- reaction AlH(CH3)2* → AlH(CH3)* + CH3* on Al-terminated RuAl(100) precovered with 2.5 (EtCp) per nm², 1.61 nm² cell: harmonic transition-state theory on rev-vdW-DF2 (remark: this method missed its lab check on clean surfaces' barriers; the barrier may be too high, as the path starts above the reactants' lowest state; the layer rearranges into a higher form than its reference, and a lower one may exist; the search may have missed a lower arrangement of the layer; the barrier may be too low, as DFT didn't follow the whole path) log10 of the reactive sticking probability at 300 °C, assuming no blocking by the layer -9.9
- Al3Ti in I4/mmm, Be diffusion by exchange with a vacancy, on Al's site, paired with a vacancy of Al: r²SCAN local magnetic moment on Be in the transition state 0 Bohr magnetons, transition-state relaxation volume -3.6 Å3, minimum Be-Al distance at the transition state 2.31 Å, minimum Be-Ti distance at the transition state 2.59 Å